Computed values

tetragonal MnGe4S5 in No. 79, keeping the MnGe4Se5 lattice by PET-OMat-S (machine-learned potential) -> isotropic shear modulus μ (Hill approximation) 9.58 GPa, E_Hill 23.30 GPa, elastic stiffness coefficient c11 33.08 GPa, elastic stiffness coefficient c12 0.17 GPa, elastic stiffness coefficient c13 2.08 GPa, elastic stiffness coefficient c33 51.39 GPa
rhombohedral Ba2N (dibarium nitride) in No. 166 by optB88-vdW -> D(E) averaged from about 0.2 eV below to about 0.2 eV above EF 0.634 states/eV per atom, ⟨vF⟩ 2.765 10⁵ m/s
monoclinic C3H3BrN2O3 in No. 11 by HSE06+D3(BJ) -> theoretical direct band gap 4.204 eV
trigonal Pb2CdSnSe4 in No. 156 by GGA-PBEsol -> ΔEf -0.33 eV/atom